Computed values

crystal	symmetry	case	method	remark	defect formation energy [eV]
cubic CuMn2Se4	Fd-3m	point defect Se_Cu×, 28-atom supercell, elemental reference states	PBEsol	-	1.95
tetragonal Sc3Rh2Ag	P4/mmm	point defect Va_Sc× (13-fold site), 24-atom supercell, elemental reference states	r2SCAN	doubtful	2.58
tetragonal Mg5Zn	P4/mmm	point defect O_i×, 54-atom cell, Zn-rich growth conditions	HSE06	doubtful: it includes the strain energy of another functional's geometry	-4.02
tetragonal La2Ir4GaSi3	P-4m2	point defect Va_Ir× (site 2 of 3), 30-atom supercell, elemental reference states	PBEsol	-	2.53
tetragonal Mg2YPd3	P4/mmm	point defect O_i×, 24-atom supercell, elemental reference states	r2SCAN	-	-4.27
orthorhombic ordered Ge0.6Si0.4	Imm2	point defect Va_Ge× (site 3 of 6), 30-atom cell, Ge-rich growth conditions	r2SCAN	-	3.50
CsPbI3	Cmcm	neutral Cs vacancy, 30-atom cell, from the pure elements	r2SCAN	-	4.41
monoclinic CsRb3Cu2As2	Pm	point defect Cs_Rb× (next to 4 As, 2 Cs, 4 Cu and 4 Rb), 32-atom supercell, elemental reference states	r2SCAN+D4	-	-0.07
triclinic In5AlAs4Sb2	P1	point defect Cu_i×, 24-atom supercell, elemental reference states	HSE06	doubtful: it includes the strain energy of another functional's geometry	1.44
rhombohedral SrPdF6	R-3	point defect Va_Sr×, 32-atom supercell, elemental reference states	r2SCAN	-	13.76
RhPt2Zn4	I4/mmm	neutral Rh-on-Zn antisite, 28-atom cell, from the pure elements	r2SCAN+D3(BJ)	-	1.68
Hf2TaSe6	-	point defect Ta_Hf× in a sheet, 36-atom supercell, elemental reference states	r2SCAN+SOC	doubtful: it includes the strain energy of another functional's geometry	1.84